Sr$_{2}$Rh (Pnma, #62)
functional: r2SCAN
mean Bader charge (Sr): 1.13 e
mean Bader charge (Rh): -2.26 e

Ti$_{6}$Co$_{2}$N (P2$_{1}$/c, #14)
functional: r2SCAN
mean interband ε2 from 800 to 2500 nm: 41

Sr$_{2}$NiRh$_{4}$Sb$_{3}$ (P$\bar{4}$m2, #115)
functional: r2SCAN
elastic constant (C11): 146 GPa
elastic constant (C12): 74.8 GPa
elastic constant (C13): 98.8 GPa
elastic constant (C33): 155 GPa
elastic constant (C44): 43.2 GPa
elastic constant (C66): 33.0 GPa

K$_{2}$TiSnCl$_{8}$ (P2/m, #10), Sn-119 Mossbauer data
functional: r2SCAN+rVV10
isomer shift against CaSnO3 or SnO2 (Sn): 4.03 mm/s
quadrupole splitting (Sn): 1.29 mm/s
field gradient Vzz (Sn): -15.0 ×10²¹ V/m²
field gradient's asymmetry (Sn): 0.47

Sc$_{2}$SbSe (P$\bar{6}$m2, #187)
functional: r2SCAN
quadrupole coupling size (Sb): 11.4 MHz
highest NQR line (Sb): 3.42 MHz
field gradient Vzz (Se): -0.40 ×10²¹ V/m²
field gradient's asymmetry (Se): 0.00

Ti$_{9}$ZnGa$_{2}$ (P4/mmm, #123)
functional: r2SCAN
mean Bader charge (Ti): 0.55 e
mean Bader charge (Zn): -1.58 e
mean Bader charge (Ga): -1.71 e

Hf$_{2}$Nb$_{2}$In (I4/mmm, #139)
functional: r2SCAN
bulk modulus: 127 GPa

Rb$_{6}$TiF$_{12}$ (R$\bar{3}$, #148)
functional: r2SCAN
calculated whole band gap of the insulating spin: 4.99 eV

Sc$_{5}$MgAl$_{3}$ (P6$_{3}$/mcm, #193)
functional: r2SCAN
volume: 21.0 Å³/atom

C$_{15}$H$_{13}$NO$_{3}$ (P$\bar{1}$, #2)
functional: r2SCAN+rVV10
formation energy: -0.18 eV/atom

NaTlZrCl$_{6}$ (P$\bar{3}$1c, #163)
functional: r2SCAN+rVV10
hole mass (in the ab plane): 0.88 m_e
hole mass (along c): 0.83 m_e

Ba4SnBi4 (P42/nmc)
functional: r2SCAN+rVV10
field gradient Vzz (Ba): -3.46 ×10²¹ V/m²
field gradient's asymmetry (Ba): 0.55
quadrupole coupling size (Ba): 19.8 MHz
highest NQR line (Ba): 10.4 MHz
field gradient Vzz (Sn): -0.10 ×10²¹ V/m²
field gradient's asymmetry (Sn): 0.00